Relaxed structures from a DFT study of B on O's site in MgZnO2 (Pmc21)

They can include metastable forms and reference structures, such as a clean host or a free molecule. Learned potentials proposed many of the starting structures, and made any amorphous part.

A periodic cell (BMg16O31Zn16, atomic moments summing to 0.5 μB), relaxed in r2SCAN with forces of up to 0.29 eV/Å left:
64
Lattice="-6.5291 5.614 5.1527 -6.5291 5.614 -5.1527 -6.5291 -5.614 5.1527" pbc="T T T"
Mg -6.565 4.545 -2.597
Mg -9.708 4.748 -2.546
O -8.175 3.679 -1.999
O -4.892 3.728 -1.988
O -9.783 6.623 -2.018
Zn -11.421 3.782 -0.292
Mg -6.515 0.945 -0.05
Mg -3.278 0.943 -0.053
Mg -9.782 6.701 -0.059
Zn -8.147 3.76 -0.011
Zn -4.893 3.761 0.023
Zn -11.424 9.438 0.012
Mg -13.051 1.063 0.109
Mg -9.799 1.06 0.105
O -13.114 4.841 0.4
O -9.735 4.835 0.398
O -4.896 1.858 0.526
O -8.103 1.875 0.58
O -11.422 7.557 0.583
O -13.086 10.352 0.59
O -6.521 4.663 0.691
B -11.444 2.547 1.254
O -11.421 3.474 2.424
Mg -13.041 4.618 2.359
Mg -9.804 4.618 2.357
Zn -4.89 1.908 2.507
Mg -9.747 -1.069 2.556
Mg -6.607 -0.865 2.609
Zn -11.421 1.158 2.638
Zn -14.618 1.866 2.562
Zn -8.223 1.872 2.561
Zn -14.687 7.419 2.601
Zn -11.422 7.453 2.559
Mg -16.303 4.642 2.652
Mg -6.539 4.645 2.653
O -4.893 -1.772 2.891
O -6.531 1.012 3.131
O -14.619 3.754 3.14
O -8.224 3.758 3.138
O -13.028 6.444 3.131
O -9.813 6.445 3.127
O -8.139 -1.935 3.157
O -4.893 3.76 3.192
O -13.186 0.727 3.339
O -9.657 0.731 3.336
O -16.339 6.527 3.263
Zn -8.167 -1.858 5.147
Mg -6.534 1.09 5.091
Zn -14.661 3.773 5.121
Zn -8.188 3.773 5.119
Mg -13.093 0.912 5.258
Mg -9.751 0.912 5.257
Zn -11.424 3.723 5.646
O -8.223 -3.743 5.733
O -16.291 4.738 5.743
O -9.796 -0.951 5.843
O -11.422 1.81 5.772
O -14.677 1.918 5.777
O -8.168 1.92 5.775
O -13.061 4.718 5.764
O -9.787 4.717 5.761
Zn -14.682 1.807 7.757
Zn -11.421 1.851 7.803
O -13.031 0.914 8.42

A periodic cell (BMg16O31Zn16, atomic moments summing to 1.8 μB), relaxed in r2SCAN with forces of up to 0.14 eV/Å left:
64
Lattice="-6.5291 5.614 5.1527 -6.5291 5.614 -5.1527 -6.5291 -5.614 5.1527" pbc="T T T"
Mg -9.767 4.681 -2.587
Mg -6.526 4.665 -2.572
O -8.158 3.752 -1.991
O -4.894 3.752 -2.009
O -9.782 6.548 -1.986
Mg -9.629 0.856 -0.093
Zn -11.422 3.894 -0.07
Mg -6.488 0.953 -0.016
Mg -3.298 0.954 -0.017
Zn -8.181 3.738 -0.005
Zn -4.894 3.742 -0.023
Mg -9.781 6.627 -0.024
Zn -11.423 9.39 0.004
O -8.106 1.852 0.577
O -4.893 1.869 0.587
O -6.529 4.664 0.595
O -13.074 4.768 0.582
O -9.772 4.769 0.584
O -11.423 7.496 0.57
O -13.091 10.274 0.604
B -11.422 1.987 0.675
Mg -6.533 4.609 2.55
Mg -9.79 -0.948 2.582
Mg -6.548 -0.934 2.565
Zn -14.653 1.854 2.563
Zn -8.193 1.854 2.563
Zn -4.894 1.866 2.571
Mg -13.038 4.65 2.554
Mg -9.809 4.649 2.555
Zn -14.655 7.493 2.563
Zn -11.423 7.483 2.554
Zn -11.423 1.861 2.734
O -4.893 -1.816 3.109
O -14.667 3.743 3.143
O -8.179 3.743 3.143
O -16.284 6.493 3.111
O -8.157 -1.862 3.162
O -6.534 0.933 3.166
O -11.424 3.778 3.238
O -4.894 3.75 3.168
O -13.043 6.521 3.171
O -9.802 6.521 3.17
O -13.069 0.895 3.262
O -9.776 0.896 3.263
Mg -6.686 -4.758 5.061
Zn -8.137 -1.876 5.148
Mg -6.535 1.011 5.129
Zn -14.65 3.728 5.129
Zn -8.197 3.728 5.128
Mg -13.055 0.935 5.229
Mg -9.79 0.936 5.229
Zn -11.422 3.74 5.217
O -8.209 -3.762 5.73
O -9.788 -0.949 5.749
O -14.68 1.87 5.741
O -8.165 1.871 5.741
O -11.423 1.853 5.791
O -16.284 4.66 5.758
O -13.06 4.711 5.758
O -9.786 4.712 5.758
Mg -9.784 -1.005 7.703
Zn -14.719 1.879 7.716
Zn -11.422 1.865 7.811
O -13.09 0.878 8.264

A periodic cell (BMg16O31Zn16, charge +2, atomic moments summing to 0.6 μB), relaxed in r2SCAN with forces of up to 0.16 eV/Å left:
64
Lattice="-6.5291 5.614 5.1527 -6.5291 5.614 -5.1527 -6.5291 -5.614 5.1527" pbc="T T T"
Mg -6.479 4.625 -2.603
Mg -9.674 4.712 -2.633
O -8.118 3.748 -2.024
O -4.861 3.736 -1.973
O -9.763 6.53 -1.984
Zn -11.103 3.415 -0.37
Zn -8.055 3.714 -0.051
Mg -9.64 0.817 0.003
Mg -3.241 0.953 -0.049
Zn -4.873 3.736 0.003
Mg -9.774 6.532 -0.029
Mg -13.061 6.555 0.037
Zn -11.425 9.308 -0.003
Mg -6.462 1.081 0.091
O -9.725 4.631 0.451
O -8.141 1.858 0.632
O -4.811 1.876 0.643
O -6.486 4.689 0.594
O -11.41 7.418 0.584
O -13.038 10.288 0.585
O -13.253 4.766 1.03
B -12.196 3.932 1.239
Zn -11.382 1.67 2.323
Mg -9.759 4.649 2.434
Mg -6.523 -0.972 2.48
O -11.642 3.787 2.517
Zn -14.678 7.492 2.549
Mg -9.767 -0.987 2.622
Zn -14.685 1.866 2.558
Zn -8.12 1.853 2.612
Zn -4.87 1.857 2.625
Mg -6.537 4.631 2.563
Zn -11.412 7.482 2.566
O -4.816 -1.909 2.879
O -13.011 0.925 3.09
O -9.79 0.925 3.138
O -8.191 3.738 3.131
O -9.794 6.479 3.134
O -8.096 -1.883 3.169
O -6.508 0.84 3.202
O -4.917 3.737 3.174
Mg -13.239 4.775 3.225
O -16.291 6.501 3.205
O -14.801 3.684 3.27
O -13.052 6.671 3.299
Mg -6.546 -4.701 5.143
Zn -8.225 -1.906 5.139
Mg -13.041 0.914 5.076
Mg -9.776 0.947 5.109
Zn -8.118 3.722 5.109
Zn -14.794 3.6 5.233
O -13.042 4.69 5.527
Zn -11.355 3.699 5.557
O -8.135 -3.755 5.722
O -9.774 -0.905 5.739
O -11.42 1.815 5.686
O -8.164 1.854 5.721
O -9.751 4.699 5.691
O -14.654 1.767 5.769
O -16.323 4.629 5.818
Mg -9.819 -0.994 7.708
Zn -11.408 1.709 7.672
Zn -14.668 1.819 7.745
O -13.03 0.889 8.351

A periodic cell (BMg16O31Zn16, charge +5), relaxed in r2SCAN with forces of up to 0.18 eV/Å left:
64
Lattice="-6.5291 5.614 5.1527 -6.5291 5.614 -5.1527 -6.5291 -5.614 5.1527" pbc="T T T"
O -4.952 3.972 -2.425
O -9.785 6.579 -1.977
O -8.289 3.75 -1.949
Mg -6.699 4.761 -1.947
Zn -11.569 9.005 -0.575
Mg -9.546 0.753 -0.119
Mg -6.524 1.029 -0.056
Mg -3.266 1.035 -0.061
Zn -11.426 4.165 -0.126
Zn -8.339 3.673 0.009
Mg -9.757 6.617 -0.009
Zn -4.882 3.759 0.266
O -6.567 4.723 0.292
O -4.896 1.893 0.499
O -11.438 7.505 0.516
O -8.183 1.846 0.615
O -13.06 4.721 0.636
O -9.807 4.755 0.653
O -12.688 10.338 0.761
O -10.29 -0.719 0.886
B -11.496 -1.079 1.441
Mg -6.595 4.73 2.336
Mg -6.529 -0.891 2.537
Mg -3.276 -0.895 2.528
Zn -4.883 1.747 2.452
Zn -11.437 7.461 2.506
Zn -14.715 1.931 2.551
Zn -8.117 1.953 2.592
Mg -13.066 4.739 2.591
Mg -9.791 4.749 2.615
Zn -14.699 7.542 2.57
O -4.92 3.801 2.786
Mg -9.662 -0.81 2.959
Zn -11.418 1.998 3.02
O -16.345 6.523 3.146
O -13.065 6.626 3.143
O -9.801 6.644 3.137
O -8.087 -1.832 3.17
O -4.903 -1.815 3.162
O -6.516 0.972 3.187
O -13.062 1.07 3.221
O -9.769 1.092 3.246
O -14.736 3.837 3.163
O -11.43 3.874 3.195
O -8.106 3.86 3.178
Mg -6.787 -4.882 5.004
Zn -14.442 3.643 5.047
Zn -8.054 -1.913 5.133
Zn -8.335 3.665 5.091
Mg -6.579 0.964 5.154
Mg -13.054 1.078 5.22
Mg -9.783 1.058 5.222
Zn -11.406 3.886 5.194
O -9.763 -0.886 5.524
O -8.128 -3.761 5.733
O -11.419 1.978 5.733
O -13.088 4.788 5.728
O -9.742 4.794 5.721
O -14.701 1.921 5.756
O -8.143 1.914 5.761
Mg -9.752 -0.899 7.546
Zn -14.691 1.943 7.724
Zn -11.419 1.929 7.734
O -13.042 0.915 8.265

A periodic cell (BMg16O31Zn16, charge +4, atomic moments summing to 0.4 μB), relaxed in r2SCAN with forces of up to 0.14 eV/Å left:
64
Lattice="-6.5291 5.614 5.1527 -6.5291 5.614 -5.1527 -6.5291 -5.614 5.1527" pbc="T T T"
O -4.946 3.98 -2.462
O -8.257 3.75 -1.954
O -9.79 6.575 -1.982
Mg -6.672 4.771 -1.933
Zn -11.548 9.01 -0.605
Mg -6.552 1 -0.058
Mg -3.252 1.007 -0.062
Mg -9.75 0.948 -0.014
Zn -8.324 3.688 0.017
Zn -11.428 3.836 0.009
Mg -9.778 6.574 -0.01
Zn -4.877 3.759 0.327
O -6.555 4.755 0.292
O -4.904 1.877 0.48
O -11.439 7.513 0.504
O -8.18 1.853 0.617
O -13.045 4.701 0.642
O -9.821 4.726 0.657
O -12.662 10.354 0.709
O -10.25 -0.782 0.834
B -11.476 -1.094 1.397
Zn -4.89 1.725 2.437
Mg -6.604 4.772 2.36
Zn -11.441 7.455 2.497
Mg -6.508 -0.911 2.566
Mg -3.28 -0.914 2.556
Zn -14.72 1.935 2.557
Zn -8.117 1.96 2.594
Mg -13.067 4.721 2.597
Mg -9.792 4.734 2.618
Zn -14.715 7.524 2.572
Zn -11.426 2.011 2.663
O -4.919 3.804 2.748
Mg -9.66 -0.81 2.933
O -13.063 6.616 3.135
O -9.807 6.636 3.131
O -8.094 -1.833 3.177
O -4.895 -1.815 3.211
O -6.522 0.967 3.182
O -13.044 1.082 3.187
O -9.8 1.094 3.187
O -14.743 3.833 3.172
O -11.43 3.852 3.197
O -8.101 3.857 3.185
O -16.342 6.541 3.202
Mg -6.6 -4.687 5.1
Zn -14.526 3.689 5.082
Zn -8.276 3.709 5.123
Zn -8.069 -1.89 5.151
Mg -6.561 0.931 5.153
Mg -13.038 1.129 5.175
Mg -9.803 1.093 5.164
Zn -11.415 3.836 5.178
O -9.77 -0.853 5.54
O -8.145 -3.749 5.737
O -14.717 1.917 5.743
O -8.138 1.912 5.745
O -13.086 4.762 5.746
O -9.757 4.769 5.737
O -11.414 1.965 5.789
Mg -9.743 -0.856 7.574
Zn -14.688 1.934 7.724
Zn -11.421 1.935 7.771
O -13.055 0.935 8.31

A periodic cell (BMg16O31Zn16, charge +3), relaxed in r2SCAN with forces of up to 0.15 eV/Å left:
64
Lattice="-6.5291 5.614 5.1527 -6.5291 5.614 -5.1527 -6.5291 -5.614 5.1527" pbc="T T T"
O -6.638 5.29 -4.502
Mg -9.812 4.738 -2.522
Mg -6.542 4.706 -2.479
O -4.925 3.732 -2.035
O -8.191 3.764 -2.041
O -9.698 6.606 -1.884
Zn -8.221 3.719 -0.074
Zn -4.848 3.742 -0.049
Mg -6.498 1.012 0.106
Mg -3.167 0.987 0.098
Zn -11.552 3.734 0.057
Mg -9.772 6.441 0.096
Mg -13.099 6.578 0.085
Zn -11.05 9.029 0.076
Mg -9.801 1.085 0.342
O -11.923 1.676 0.415
O -6.548 4.64 0.422
B -13.205 1.097 0.675
O -8.128 1.925 0.71
O -4.814 1.917 0.689
O -9.851 4.558 0.656
O -13.1 4.717 0.69
O -11.419 7.336 0.698
Mg -6.645 4.418 2.352
Mg -9.814 -0.965 2.627
Mg -9.835 4.618 2.648
Mg -16.293 4.67 2.595
Mg -6.557 -0.91 2.657
Zn -8.189 1.871 2.697
Zn -4.84 1.865 2.66
Mg -13.092 4.672 2.659
Zn -11.44 7.413 2.711
Zn -14.746 7.46 2.671
Zn -14.409 1.799 3.011
O -9.931 0.958 3.099
Zn -11.795 1.792 3.093
O -8.178 -1.869 3.246
O -4.907 -1.801 3.237
O -14.723 3.737 3.236
O -11.475 3.724 3.203
O -6.511 0.981 3.259
O -8.186 3.749 3.272
O -4.969 3.91 3.347
O -13.12 6.542 3.282
O -9.772 6.511 3.277
O -16.544 6.519 3.433
Mg -9.77 0.97 5.107
Zn -8.136 -1.857 5.218
Zn -14.663 3.806 5.22
Zn -8.252 3.801 5.224
Zn -11.454 3.872 5.179
O -11.377 1.932 5.644
Mg -13.065 0.97 5.725
O -7.876 -3.828 5.816
O -9.781 -0.898 5.781
O -14.768 1.914 5.795
O -8.189 1.918 5.819
O -13.078 4.749 5.848
O -16.391 4.764 5.794
O -9.822 4.754 5.832
Zn -11.313 2.076 7.596
O -12.97 0.804 7.844
Zn -14.702 1.864 7.822
Mg -11.857 0.14 9.32

A periodic cell (BMg16O31Zn16, charge +1), relaxed in r2SCAN with forces of up to 0.21 eV/Å left:
64
Lattice="-6.5291 5.614 5.1527 -6.5291 5.614 -5.1527 -6.5291 -5.614 5.1527" pbc="T T T"
Mg -6.521 4.781 -2.623
O -8.13 3.847 -1.962
O -4.928 3.767 -2.011
O -9.729 6.568 -2.043
Mg -9.735 6.581 -0.069
Mg -9.786 0.932 -0.049
Mg -3.352 0.904 -0.018
Zn -4.907 3.695 -0.021
Zn -8.165 3.752 0.013
Zn -11.466 3.863 0.046
Mg -6.559 0.903 0.065
Zn -11.434 9.339 0.076
O -11.493 1.868 0.216
O -13.075 10.327 0.541
O -8.212 1.839 0.623
O -4.948 1.829 0.59
O -6.522 4.646 0.632
O -13.136 4.741 0.568
O -9.787 4.712 0.561
O -11.367 7.451 0.592
Zn -12.061 1.82 2.36
Mg -3.246 -0.92 2.542
Zn -14.504 1.774 2.496
Mg -9.852 4.624 2.517
Mg -13.167 4.684 2.541
Mg -6.534 -0.973 2.567
Mg -9.802 -0.949 2.604
Zn -4.857 1.838 2.56
Zn -8.135 1.855 2.607
Mg -6.558 4.53 2.603
Zn -11.445 7.468 2.574
Mg -16.373 4.498 2.681
Zn -14.521 7.611 2.694
O -11.531 3.759 2.994
O -16.279 6.513 2.98
O -8.171 -1.861 3.142
O -6.514 0.906 3.141
O -4.877 -1.801 3.155
O -14.719 3.709 3.195
O -8.233 3.717 3.168
O -4.958 3.687 3.249
O -9.849 6.469 3.171
O -13.047 6.511 3.26
O -9.477 0.747 3.72
B -10.758 1.24 3.776
Mg -6.655 -4.69 5.031
Zn -11.453 3.792 4.955
Zn -8.209 -1.89 5.137
Mg -6.479 0.986 5.112
O -11.216 1.63 5.084
Zn -14.696 3.707 5.147
Zn -8.184 3.733 5.159
O -8.263 -3.776 5.543
O -9.856 4.622 5.717
Mg -9.539 0.827 5.825
Mg -12.99 0.957 5.761
O -14.677 1.859 5.786
O -13.036 4.612 5.751
O -16.318 4.725 5.777
O -9.835 -1.071 5.896
O -7.988 1.938 5.885
Zn -14.838 1.894 7.771
O -13.037 0.898 8.045
Zn -11.402 1.925 8.278

A periodic cell (BMg40O79Zn40, charge +1), relaxed in r2SCAN with forces of up to 0.13 eV/Å left:
160
Lattice="13.0582 0 0 6.5291 5.614 -10.3053 6.5291 11.228 5.1527" pbc="T T T"
Mg 6.53 4.667 -7.789
Zn 7.538 7.448 -7.841
Mg 9.733 10.251 -7.763
Mg 16.264 10.273 -7.788
Mg 9.815 4.657 -7.657
Mg 13.064 4.655 -7.706
Mg 16.332 4.688 -7.736
Zn 18.106 7.388 -7.716
Zn 11.502 7.506 -7.666
Zn 14.729 7.491 -7.718
Mg 13.005 10.278 -7.701
Mg 19.485 10.31 -7.747
O 14.645 9.381 -7.151
O 17.869 9.375 -7.182
O 21.113 9.417 -7.221
O 13.053 12.169 -7.166
O 16.293 12.15 -7.179
O 13.094 6.531 -7.1
O 16.354 6.559 -7.137
O 11.367 9.365 -7.108
O 22.833 12.123 -7.129
O 19.544 12.176 -7.136
O 10.13 6.375 -6.552
B 8.87 6.897 -6.443
Zn 8.174 9.465 -5.278
Zn 4.904 3.765 -5.169
Mg 6.534 6.603 -5.241
Mg 16.39 6.593 -5.172
Zn 14.7 9.379 -5.16
Zn 17.926 9.375 -5.211
Mg 13.065 12.226 -5.184
Mg 16.308 12.192 -5.19
Mg 19.566 12.19 -5.16
Mg 22.848 12.189 -5.16
Zn 14.7 14.994 -5.172
Zn 24.455 14.985 -5.169
Zn 8.178 3.741 -5.121
Zn 11.455 3.706 -5.125
Zn 14.705 3.768 -5.149
Mg 13.151 6.586 -5.136
O 8.455 7.312 -5.122
Zn 11.451 9.375 -5.126
Zn 17.915 14.984 -5.129
Zn 21.19 14.969 -5.136
O 16.344 4.723 -4.55
O 6.546 4.764 -4.594
O 14.774 7.502 -4.557
O 18.027 7.505 -4.55
O 9.783 10.296 -4.554
O 19.6 10.281 -4.577
O 13.075 10.361 -4.564
O 11.421 13.099 -4.584
O 14.696 13.12 -4.576
O 17.932 13.09 -4.571
O 21.206 13.076 -4.572
O 13.051 15.925 -4.589
O 22.825 15.917 -4.554
O 13.061 4.716 -4.529
O 16.328 10.333 -4.549
O 19.553 15.915 -4.526
O 16.299 15.97 -4.476
O 9.818 4.531 -4.367
Mg 10.103 6.435 -4.435
O 11.64 7.569 -4.39
Zn 8.098 1.841 -2.562
Zn 11.4 1.842 -2.575
Zn 4.855 1.872 -2.572
Zn 14.658 1.881 -2.588
Mg 6.504 4.652 -2.61
Mg 13.062 4.652 -2.554
Mg 16.315 4.664 -2.575
Zn 14.744 7.502 -2.574
Zn 17.952 7.505 -2.571
Mg 9.801 10.309 -2.585
Mg 13.079 10.33 -2.591
Mg 16.32 10.294 -2.576
Mg 19.579 10.28 -2.601
Zn 11.425 13.123 -2.595
Zn 14.694 13.129 -2.583
Zn 17.946 13.088 -2.577
Zn 21.211 13.117 -2.581
Mg 9.775 4.495 -2.415
Zn 11.636 7.604 -2.421
O 9.847 6.519 -2.167
Zn 8.164 7.496 -2.178
O 4.885 3.756 -1.986
O 14.694 3.751 -1.991
O 6.542 6.522 -1.985
O 16.356 6.534 -1.965
O 8.172 9.384 -2.01
O 14.683 9.384 -1.988
O 17.957 9.379 -1.992
O 19.59 12.14 -1.989
O 9.794 12.172 -1.986
O 13.06 12.189 -1.976
O 16.306 12.163 -1.963
O 11.445 15.008 -2.003
O 14.68 15.021 -1.962
O 17.968 14.961 -1.961
O 21.236 14.994 -1.984
O 8.077 3.722 -1.945
O 11.466 3.714 -1.943
O 13.143 6.514 -1.914
O 11.437 9.457 -1.945
Mg 12.959 0.953 -0.059
Mg 9.844 6.556 -0.053
Mg 6.453 0.947 0.037
Mg 9.719 0.946 -0.007
Mg 3.173 0.989 0.029
Zn 4.848 3.727 0.002
Zn 8.077 3.719 0.043
Zn 11.417 3.712 0.047
Zn 14.64 3.757 0.001
Mg 6.484 6.541 0.027
Mg 13.089 6.584 0.046
Mg 16.314 6.577 0.007
Zn 8.161 9.416 0.037
Zn 11.429 9.416 0.047
Zn 14.679 9.374 0.007
Zn 17.931 9.365 0.003
Mg 9.789 12.224 -0.015
Mg 13.044 12.198 -0.004
Mg 16.303 12.191 0.013
Mg 19.587 12.181 -0.009
O 8.178 7.468 0.446
O 11.334 1.847 0.549
O 1.51 1.875 0.548
O 9.744 4.705 0.522
O 11.427 7.502 0.543
O 8.093 1.846 0.603
O 3.23 4.698 0.58
O 6.464 4.687 0.635
O 13.015 4.721 0.598
O 14.703 7.5 0.611
O 17.945 7.483 0.588
O 13.059 10.337 0.634
O 16.311 10.317 0.603
O 19.577 10.304 0.59
O 9.784 10.352 0.609
O 11.421 13.119 0.589
O 14.664 13.09 0.604
O 17.955 13.055 0.591
O 21.211 13.109 0.574
O 4.815 1.851 0.678
Zn 8.152 7.487 2.514
Zn 4.86 7.486 2.579
Zn 11.395 7.511 2.564
Zn 14.678 7.491 2.598
Mg 6.508 10.259 2.563
Mg 9.774 10.309 2.583
Mg 13.035 10.279 2.607
Mg 16.293 10.272 2.574
O 8.155 9.357 3.131
O 17.93 9.369 3.15
O 19.568 12.125 3.137
O 11.387 9.381 3.176
O 14.666 9.371 3.179
O 12.996 12.144 3.219
O 16.276 12.145 3.17
O 9.757 12.165 3.21

A periodic cell (BMg40O79Zn40, charge +3), relaxed in r2SCAN with forces of up to 0.11 eV/Å left:
160
Lattice="13.0582 0 0 6.5291 5.614 -10.3053 6.5291 11.228 5.1527" pbc="T T T"
B 19.473 6.711 -9.726
Mg 13.072 4.684 -7.753
Mg 13.082 10.29 -7.786
Mg 6.537 4.722 -7.729
Mg 9.769 4.676 -7.727
Mg 16.361 4.69 -7.749
Zn 11.469 7.521 -7.678
Zn 14.77 7.5 -7.737
Mg 9.765 10.226 -7.72
Mg 16.355 10.249 -7.731
Mg 19.592 10.292 -7.714
Zn 18.253 7.419 -7.381
O 9.68 6.598 -7.265
Zn 7.816 7.387 -7.276
O 16.467 6.574 -7.164
O 11.449 9.403 -7.171
O 14.699 9.381 -7.166
O 22.846 12.122 -7.16
O 13.079 12.175 -7.162
O 13.103 6.556 -7.15
O 17.983 9.343 -7.135
O 21.191 9.311 -7.147
O 16.317 12.162 -7.136
O 19.58 12.16 -7.111
Zn 4.881 3.706 -5.167
Zn 8.172 3.701 -5.182
Zn 11.438 3.729 -5.205
Zn 14.692 3.787 -5.23
Mg 9.823 6.567 -5.231
Mg 13.075 6.573 -5.176
Mg 16.32 6.564 -5.179
Zn 14.679 9.338 -5.173
Zn 11.448 9.373 -5.182
Mg 16.378 12.079 -5.162
Mg 13.049 12.153 -5.193
Mg 22.878 12.231 -5.182
Zn 15.097 14.624 -5.182
Zn 18.008 15.008 -5.163
Zn 21.237 15.008 -5.157
Zn 24.43 15.017 -5.241
Zn 8.171 9.426 -5.136
Zn 17.988 9.369 -5.13
Mg 19.595 12.222 -5.137
Mg 6.537 6.538 -4.716
O 6.533 4.621 -4.556
O 9.793 4.696 -4.626
O 13.057 4.694 -4.591
O 16.332 4.692 -4.578
O 8.203 7.491 -4.646
O 11.431 7.476 -4.626
O 14.7 7.462 -4.578
O 17.938 7.473 -4.581
O 9.825 10.349 -4.612
O 13.065 10.31 -4.554
O 16.327 10.253 -4.563
O 17.923 13.133 -4.589
O 21.243 13.127 -4.595
O 11.486 13.18 -4.611
O 16.238 16.009 -4.581
O 19.596 15.963 -4.567
O 22.891 15.961 -4.563
O 12.983 16.513 -4.578
O 19.595 10.341 -4.545
O 14.712 12.952 -4.538
Zn 14.7 1.996 -2.802
Mg 9.83 10.291 -2.651
Zn 8.197 1.825 -2.575
Zn 11.486 1.823 -2.627
Mg 6.536 4.553 -2.564
Mg 9.82 4.615 -2.635
Mg 13.043 4.67 -2.625
Mg 16.317 4.659 -2.605
Zn 8.253 7.483 -2.612
Zn 11.435 7.482 -2.625
Zn 14.68 7.486 -2.585
Zn 17.883 7.479 -2.571
Mg 13.06 10.266 -2.58
Mg 16.304 10.261 -2.598
Mg 19.593 10.285 -2.562
Zn 11.463 13.124 -2.613
Zn 17.961 13.113 -2.582
Zn 21.233 13.127 -2.605
Zn 4.856 1.841 -2.523
Zn 14.68 13.055 -2.512
O 6.548 6.508 -2.157
O 8.204 9.361 -2.087
O 17.944 9.354 -2.059
O 9.831 12.164 -2.061
O 14.657 14.987 -2.063
O 4.862 3.72 -1.984
O 8.199 3.715 -2.006
O 11.453 3.697 -2.002
O 14.673 3.754 -2.017
O 9.822 6.485 -2.003
O 13.047 6.522 -1.991
O 16.299 6.504 -1.965
O 11.423 9.355 -2.016
O 14.685 9.36 -1.985
O 13.041 12.141 -1.952
O 16.334 12.139 -1.996
O 19.601 12.177 -2.021
O 11.473 15.015 -2.02
O 17.945 15.021 -2.047
O 21.248 15.025 -2.048
Zn 14.6 3.756 -0.054
Mg 6.552 6.581 -0.128
Zn 8.228 9.347 -0.117
Zn 17.884 9.292 -0.094
Mg 9.819 12.178 -0.107
Mg 6.601 0.995 0.008
Mg 9.924 0.976 0.007
Zn 8.208 3.741 -0.018
Zn 4.916 3.791 0.003
Zn 11.483 3.774 -0.038
Mg 9.824 6.54 -0.026
Mg 16.293 6.51 0.01
Mg 13.055 6.591 -0.017
Zn 14.683 9.347 0.004
Zn 11.44 9.35 -0.035
Mg 13.043 12.17 0.029
Mg 16.336 12.161 -0.024
Mg 19.596 12.171 -0.039
Mg 3.302 1.111 0.269
O 1.176 1.669 0.373
O 19.585 10.229 0.361
O 21.258 13.109 0.434
O 6.569 4.726 0.533
O 17.962 7.418 0.524
O 8.18 7.481 0.544
O 17.962 13.088 0.533
O 11.75 1.781 0.584
O 4.975 1.916 0.628
O 8.275 1.862 0.578
O 3.198 4.592 0.595
O 9.856 4.66 0.596
O 13.059 4.716 0.616
O 11.42 7.481 0.587
O 14.691 7.464 0.59
O 9.793 10.33 0.573
O 13.05 10.297 0.612
O 16.334 10.293 0.589
O 11.392 13.063 0.641
O 14.701 13.063 0.577
Mg 19.491 10.12 2.27
Zn 4.876 7.426 2.516
Zn 8.174 7.441 2.509
Mg 9.841 10.304 2.511
Zn 11.442 7.493 2.569
Zn 14.681 7.491 2.578
Mg 13.062 10.272 2.582
Mg 16.316 10.273 2.555
O 19.684 12.008 2.8
O 17.956 9.331 3.114
O 11.403 9.386 3.168
O 14.695 9.378 3.163
O 16.387 12.14 3.191
O 13.04 12.152 3.184
O 8.114 9.516 3.257
O 9.583 12.117 3.385
Mg 7.815 11.329 4.16
